First-principles data

At the MN15-L level, the lead cadmium selenide PbCdSe2 (space group P-4m2, tetragonal) shows an electron effective mass of 0.59 m₀.